First-principles data

HF2⁻-induced Si–O bond scission in Si(CH3)2(OH)–OSiH3 (low-k OSG cluster model) in aqueous solution, with 3 extra explicit water molecules and 1 M etchant, via an associative route / ωB97M-V/C-PCM//B3LYP-D4 (remark: this method missed its lab check; the change with temperature is unreliable) / base-10 logarithm of the per-bond Eyring rate in s⁻¹ at 80 °C and an etchant concentration of 1 mol L⁻¹ 1.2
amorphous MoO3 with 4.1 OH/nm² (model of the native oxide on Mo), reaction O-H* + Si(nPr)(OMe)3 → O-Si(nPr)(OMe)2* + MeOH (Si(nPr)(OMe)3 = trimethoxy(propyl)silane), 1.46 nm² supercell, gas pressure 10 Pa / transition-state theory on rev-vdW-DF2//r2SCAN+rVV10 (remark: this method missed its lab check on sticking probabilities; a lower path may exist; one patch of a glass that a learned potential made) / Arrhenius activation energy for reaction from the adsorbed state (250 °C) 1.06 eV / log10 of the forward rate constant from the adsorbed state (s⁻¹) at 250 °C 1.7 / log10(k_rev/s⁻¹) at 250 °C 3.6 / base-10 logarithm of the reactive sticking coefficient, 250 °C -9.4
a-HfO2 surface, no adsorbates, etch step HCl(g) → Cl (on 1 Hf) + H (on 1 O) (HCl splitting its H-Cl bond, starting over Hf and O), 1.19 nm^2 surface supercell / r2SCAN+rVV10 (remark: not checked against measurements; one patch of a glass that a learned potential made) / adsorption energy before reaction (negative if bound) -0.37 eV / reaction energy relative to the separated reactants -2.24 eV
the aqueous cleavage of the Si-O bond of SiF3-OSiH3 (a cluster model of SiO2) by F⁻, 3 further explicit waters, etchant at 1 mol/L, associative path / ωB97M-V/SMD//B3LYP-D4 (remark: this method missed its lab check) / Gibbs free energy of the reactant complex relative to the separated reactants at 25 °C 46.1 kJ mol⁻¹ / ΔG(INT1, adduct) at 25 °C relative to separated reactants -30.8 kJ mol⁻¹ / Gibbs free energy of TS2 (Si–O bond formation) relative to the separated reactants at 25 °C -14.5 kJ mol⁻¹ / Gibbs free energy of the second intermediate (adduct) relative to the separated reactants at 25 °C -30.3 kJ mol⁻¹ / TS3 Gibbs energy vs. free reactants (3 H transfers, 25 °C) 8.8 kJ mol⁻¹ / relative free energy ΔG of the adduct INT3 at 25 °C with the separated reactants as reference -8.0 kJ mol⁻¹
amorphous oxide of In and Ga in the atomic ratio 1:1, Ga atom (neighbours O at 1.79, 1.85 and 1.86 Å; nearest metal In at 2.93 Å; 1.66 Å from the defect) with the most spin in its sphere at an O vacancy (charge +1; the missing O was bonded to 2 In and 1 Ga; nearest metals Ga at 1.7 Å, In at 1.9 Å, In at 2.7 Å, Ga at 3.1 Å and Ga at 3.3 Å) / DFT (r2SCAN) (remark: not checked against measurements; a learned potential made the glass; this method's Ga and In couplings were 30 to 70% too small in two measured radicals; the isotropic part lacks core polarization; this form is never the stable one in HSE06) / isotropic hyperfine parameter for ⁶⁹Ga 1174 MHz / principal hyperfine parameter Aii(⁶⁹Ga), smallest by absolute value 1112 MHz / intermediate-magnitude ⁶⁹Ga A-tensor principal component 1115 MHz / largest-magnitude principal value of the ⁶⁹Ga hyperfine tensor 1294 MHz
HCOOH* + Br* → HCOO* + HBr* on Mo(110) (5.3 Br/nm² precoverage), cell cross-section 1.12 nm^2 / rev-vdW-DF2 (remark: not checked against measurements; the layer rearranges into a higher form than its reference, and a lower one may exist) / ΔE of reaction with adsorbates at infinite separation 0.95 eV
amorphous In-Zn oxide (In:Zn = 1:2), Zn atom (neighbours O at 1.95, 1.98 and 1.99 Å; nearest metal Zn at 2.65 Å; 2.04 Å from the defect) at an O vacancy holding one H (charge 0; as H on metal; the missing O was bonded to 1 In and 3 Zn; nearest metals Zn at 2.0 Å, Zn at 2.2 Å, Zn at 2.3 Å, In at 2.4 Å and Zn at 2.7 Å) / DFT (r2SCAN) (remark: a learned potential made the glass; it may ionize in a larger cell; this form is never the stable one in HSE06) / s-like net spin within the atom's PAW radius 0.052 electrons / p-projected spin density integrated over the atomic PAW sphere 0.053 electrons / d-projected spin population within the atomic PAW sphere 0.011 electrons
reaction Ru(CH2CHCHCH2)(CO)3(g) + 4 (CH3)2NNH2(g) → Ru(s) + 4 CH3NCH2(g) + 4 HCN(g) + 3 CO(g) + 7 H2(g) / rev-vdW-DF2 (remark: this method missed its lab check, putting depositions too far uphill) / reaction energy (electronic) 9.70 eV / Gibbs reaction energy at 200 °C, all gases at 1 bar each -1.37 eV / Gibbs reaction energy at 300 °C, all gases at 1 bar each -3.23 eV / Gibbs reaction energy at 400 °C, all gases at 1 bar each -5.10 eV
reaction of adsorbed cyclo[CCH2CH2CHCH(O)CH2CH2CH] with adsorbed O to adsorbed cyclo[CCCH2CH2CH(O)CHCH2CH2] and OH on Ir(211) / r2SCAN+rVV10//rev-vdW-DF2 (remark: the same calculation in rev-vdW-DF2 missed its lab check) / ETS − EIS, with the reactants adsorbed separately as the initial state 1.80 eV
gas-phase reaction TiH(OMe)3 → TiH(OMe)2 + OMe / PBE0-D3(BJ) / r(Ti-O), leaving ligand, reactant geometry 1.771 Å / total Wiberg-Mayer bond order to the dissociating ligand 1.03 / relaxed force constant of the cleaved bond, before cleavage 388 N/m / net Bader charge on the leaving group in the reactant -0.57 e / De to unrelaxed fragments 461 kJ mol⁻¹
gaseous Ru(CO)5, name: pentacarbonylruthenium / binary-encounter-Bethe (BEB) theory on Hartree-Fock orbitals with an ωB97M-V threshold (remark: not checked against measurements; Hartree-Fock's electronic state may differ from DFT's) / maximum of the total ionization cross section σ_ion(E) for electron collisions 17.3 Å² / electron energy E_max at peak ionization cross section 94 eV
single adatom of Cu on W(110) with one quarter of its top-layer sites taken by Mn / DFT (PBEsol) (remark: not checked against measurements; a lower route may have been missed; the added element's arrangement is assumed) / lowest-barrier direction's hop activation energy 0.438 eV